DFT results

RPBE predicts that Fe on Ti's site in C54 TiSi2 (space group Fddd) (remark: not checked against measurements) has a minimum principal component of the elastic dipole tensor (positive = expansive) of -8.1 eV, a median of the three elastic dipole tensor eigenvalues (positive when the crystal tends to expand) of -7.7 eV and a largest principal value of the elastic dipole tensor (positive for lattice expansion) of -5.9 eV.

rev-vdW-DF2 gives Al(CH2CHCH2)Cl2 adsorbed on Al/Rh-terminated RhAl(110) (remark: this method missed its lab check) a chemisorption or physisorption energy (negative if bound) of -2.56 eV and a formation energy taking Al(s), CH4(g), HCl(g) and H2(g) as the reference states of -1.31 eV.

LAK predicts that SrZn2 (space group Imma) (r2SCAN structure, axes a < c < b) has a ⟨vF⟩ of 5.74 ×10⁵ m/s.

DFT (r2SCAN) predicts that Sb substitution for Si at the (111) TB in MnP-type NiSi (one Si atom replaced by solute per 1.14 nm² of GB, 1.1 Å from the boundary plane) (remark: not checked against measurements) has an E_seg relative to a substitutional site in bulk NiSi (negative if bound) of -0.19 eV.

r2SCAN ΔSCF on HSE06 geometries predicts that a Si atom (bonded to 3 O at 1.68 to 1.70 Å and 1 Hf at 2.75 Å; 1.8 Å from the defect's centre; 0.7 Å into the amorphous SiO2 from the interface) at an O vacancy (charge -1; spin moment 1 μB; 0.5 Å into the monoclinic HfO2 from the interface) in a stack of interface model of monoclinic HfO2(001) on a-SiO2 (remark: atoms' shifts narrowly missed their lab check; one small model of the interface; the mean of any spin-split line; the frozen core made Si's shifts 12% too large in test molecules) has a XPS binding-energy shift of Si 2p from the same atom's defect-free value of -2.51 eV.

transition-state theory on r2SCAN+rVV10 gives the reaction Ru(chd)(CO)3 → Ru(chd)(CO)2* + CO (Ru(chd)(CO)3 = tricarbonyl(1,3-cyclohexadiene)ruthenium) on AlN(0001) with every outermost Al atom capped, 75% by NH2 and 25% by NH3 (1.00 nm² supercell, gas pressure 10 Pa) (remark: not checked against measurements; the polar slab has an unscreened field) a −kB d ln k_des/d(1/T) of the gaseous product at 250 °C of 0.13 eV, a log10 A (s⁻¹) for desorption of the gaseous product at 250 °C of 14.2 and a log10 k_des (k_des in s⁻¹) for the gaseous product at 250 °C of 12.9.

PBEsol on rescaled r2SCAN geometries gives a free-standing 0.77 nm diameter [001] nanowire of MoSi2 (space group #139) (longitudinal transport at 300 K, one 27-atom Mo9Si18 unit per period) (remark: not checked against measurements) a Sharvin conductance of 6.06 G₀, an area-specific ballistic conductance G_bal/A of 1.02 ×10¹⁵ S/m², a (G_bal/A)/(G_bal/A)_bulk of 7.27 and a ratio of electrical conductivity to that of the bulk for a common constant relaxation time of 5.38.

HSE06 on r2SCAN geometries predicts that an O atom (bonded to 3 In and 1 Zn; 2.96 Å from the defect) at an O vacancy holding one H (charge +1; as H on metal; the missing O was bonded to 1 In and 3 Zn; nearest metals Zn at 1.9 Å, Zn at 2.3 Å, In at 2.6 Å, Zn at 2.9 Å and Ga at 3.2 Å) in a-InGaZnO4 model prepared by cooling at 270 K/ps (remark: such values missed their lab check; a learned potential made the glass; includes a lasting rearrangement of the glass) has a ¹⁷O C_Q of -2.23 MHz.

r2SCAN+rVV10 gives the band of the symmetric Ge-H stretch of GeH2 bonded to two Ge (2 modes per cell) at the reacting site before the step H* + H* → H2(g) (with both atoms from the first of two neighbouring top atoms that aren't dimerised (GeH-H and GeH-H); each site atom also has an outer H) on H-terminated Ge(001)-(2×1) (cell covering 2.6 square nanometres) (remark: not checked against measurements; this method's intensities are noisy on Si and Ge, and weak ones by twofold or more) an infrared band strength per cell for out-of-plane polarisation of 23 km/mol.

r2SCAN+rVV10 predicts that a free-standing (001) film of 6 cation layers cut from tetragonal (P42/nmc) Hf0.5Zr0.5O2 (indexed on a 3.6 × 3.6 × 5.2 Å cell, Hf and Zr in alternate planes, with 2 × (O added as a peroxide) on each face per 26 Å² cell) (remark: not checked against measurements) has a mean surface M–(μ_4-O) bond distance of 2.24 angstrom, an average Bader charge of 4-fold coordinated surface O of -1.34 e, a mean bond length of peroxide O bound to 1 cation (at the surface) of 2.02 Å, a mean Bader charge of peroxide O bound to 1 cation (at the surface) of -0.48 e, a mean bond length of peroxide O bound to 2 cations (at the surface) of 2.13 Å and a mean Bader charge of peroxide O bound to 2 cations (at the surface) of -0.70 e.

PBE0-D3(BJ)//ωB97X-D3(BJ) gives the gas-phase dissociation GeCl3I → GeCl3 + I (remark: not checked against measurements) a dissociation energy at 0 K of 2.51 eV.

LC-ωPBE-D3(BJ)/SMD//B3LYP-D4 with no outer waters predicts that the aqueous equilibrium [Ga(H2O)6]³⁺ + C3H5NO2S²⁻ ⇌ [Ga(C3H5NO2S)(H2O)3]⁺ + 3 H2O (ligand, in any protonation state: L-cysteinate) (remark: the same calculation in ωB97M-V/SMD missed its lab check; the method's mean absolute error on like measurements is 8.8 log units) has a lg K for complex formation at 25 °C of 44.8.

ωB97X-D3(BJ) gives gaseous AlH3(py)⁻ (doublet, anion of: trihydrido(pyridine)aluminium) an Al partial atomic charge (Hirshfeld) of 0.24 e, a Hirshfeld charge on each terminal H atom bonded to the central Al of -0.24 e, a Hirshfeld charge on the pyridine ligand of -0.53 e, a Hirshfeld spin population on the Al atom of 0.02, a Hirshfeld spin population of each monatomic H ligand on the central Al of 0 and a Hirshfeld spin population on the pyridine ligand of 0.97.

ωB97M-V//r2SCAN+rVV10 predicts that the ligand transfer O* + BF3 → O-BF2* + F*, which hands F to a top Mo atom (originally bonded to 6 O) on clean (010) facet of α-MoO3 (simulation cell with a 1.29 nm² cross-section parallel to the surface) (remark: not checked against measurements; a structure isn't fully relaxed; the slab may be too thin) has a reaction energy from the separated reactants to the product of 0.66 eV.

scalar-relativistic r2SCAN predicts that an isolated As⁰–Sn⁰ atom pair (lowest-energy electronic solution found, classical scattering integral over the repulsive part of the pair potential, energy as ECM) (remark: not checked against measurements) has a transport cross-section σtr at E = 100 eV of 4.63 Å², a transport cross-section σtr at E = 300 eV of 2.98 Å², a transport cross-section σtr at E = 1000 eV of 1.68 Å² and a transport cross-section σtr at E = 3000 eV of 0.874 Å².

r2SCAN+rVV10//rev-vdW-DF2 predicts that MoH2Cp2 adsorbed on Mo(110) (remark: the same calculation in rev-vdW-DF2 missed its lab check; some starts fell apart, so it may be short-lived) has a chemisorption or physisorption energy (negative if bound) of -3.28 eV and a formation energy referenced to solid Mo and gas-phase CH4 and H2 of 9.90 eV.

r2SCAN with a full core hole predicts that an O atom (of a hydroxyl; neighbours In at 2.16 Å (which has 6 O), Zn at 2.16 Å (5 O), Zn at 2.18 Å (5 O); H at 0.966 Å; 0.97 Å from the defect) at interstitial H (charge +1; as a hydroxyl; nearest metals Zn at 2.6 Å, Zn at 2.6 Å, In at 2.6 Å, Zn at 2.8 Å and Zn at 2.8 Å) in amorphous In-Ga-Zn oxide (In:Ga:Zn = 5:1:6) (1 eV broadening, energy scale calibrated to ZnO's measured peak) (remark: not checked against measurements; a learned potential made the glass; includes a lasting rearrangement of the glass) has a maximum cross-section σ_max of the 1st of 2 O K-edge absorption peaks of 1.09 Mb and an oxygen K-edge photoabsorption cross section at peak 2 of 2 of 0.91 Mb.

DFT (PBEsol) predicts that the Σ13 (510)[001] symmetric tilt grain boundary in fluorite CoSi2 (remark: not checked against measurements; may include another fault beside the boundary; a lower structure may exist; may depend on the cell's size) has a work of separation of 3.74 J m-2.

PBEsol on rescaled r2SCAN geometries gives a free-standing 0.78 nm diameter [110] nanowire of Al3Sc (space group Pm-3m) (16 atoms per repeat, as Al12Sc4, 300 K, current along the wire) (remark: not checked against measurements; functionals differ widely on its moments; its moments gain little, and may vanish with more k-points) a ballistic conductance at E − EF = -0.2 eV of 3.05 G₀, a ballistic conductance at E − EF = -0.1 eV of 3.18 G₀, a ballistic conductance at E − EF = +0.1 eV of 4.96 G₀ and a ballistic conductance at E − EF = +0.2 eV of 4.91 G₀.

ωB97M-V/SMD//B3LYP-D4 with no outer waters gives the aqueous conversion of [Hf(C2H5O7P2)(OH)(H2O)3] (pentagonal bipyramidal, singlet, ligand bound by 3 phosphoryl O, protonated at alcohol O and phosphoryl O) to [Hf(C2H6O7P2)(OH)2(H2O)] (octahedral, singlet, ligand bound by 1 alcohol OH and 2 phosphoryl O, protonated at coordinated alcohol O and phosphoryl O ×2) (balanced by liquid water; ligand, in any protonation state: 1-hydroxyethane-1,1-diphosphonate) (remark: not checked against measurements) a standard Gibbs energy change (ΔG°, 25 °C) of 3.4 kJ/mol.

PBEsol on HSE06 geometries gives an oxygen atom occupying a carbon lattice site complexed with a silicon vacancy in 4H-SiC (space group #186) (4H, charge state +1, S = 3/2, hexagonal C and quasi-cubic Si sites, approximately Cs symmetry) (remark: a state with opposed spins is lower; not HSE06's ground state) a N↑ − N↓ summed over all C atoms of 2.72 electrons, a N↑ − N↓ summed over all O atoms of 0.02 electrons and a N↑ − N↓ summed over all Si atoms of 0.26 electrons.

CCSD(T)//ωB97X-D3(BJ) gives the gas-phase dissociative ionization e⁻ + RuMeF → RuF⁺ + CH3 + 2 e⁻ (remark: not checked against measurements) a thermochemical reaction threshold ΔE(0 K) of 10.79 eV.

PBE0-D3(BJ)//ωB97X-D3(BJ) predicts that the electron-attachment-induced fragmentation of vapor-phase InH3(AsH3) into InH2(AsH3)⁻ and neutral H (remark: not checked against measurements) has a thermochemical reaction threshold ΔE(0 K) of 1.68 eV.

rev-vdW-DF2//r2SCAN+rVV10 predicts that IF5 adsorbed on α-cristobalite SiO2(101) with 4.9 single silanols per nm² (coverage 0.61 per nm², intact) (remark: the same calculation in r2SCAN+rVV10 missed its lab check) has an E_slab+ads − E_slab − E_ads,free of -0.62 eV.